{"compound": "Tl2CdSnCl6", "space_group": "R-3", "method": "r²SCAN", "band gap Eg neglecting spin-orbit coupling (r2SCAN) [eV]": 2.60}
{"compound": "YH2Br", "space_group": "R-3m", "method": "r²SCAN", "band gap Eg neglecting spin-orbit coupling (r2SCAN) [eV]": 1.99}
{"compound": "C30H28N2O4S4", "space_group": "P-1", "method": "r²SCAN", "band gap Eg neglecting spin-orbit coupling (r2SCAN) [eV]": 1.28}
{"compound": "RuMo2Se4", "space_group": "P-1", "method": "r²SCAN", "band gap Eg neglecting spin-orbit coupling (r2SCAN) [eV]": 0.59, "measured": "RuMo2Se4 (Chevrel phase, R-3): band gap 1.3 eV"}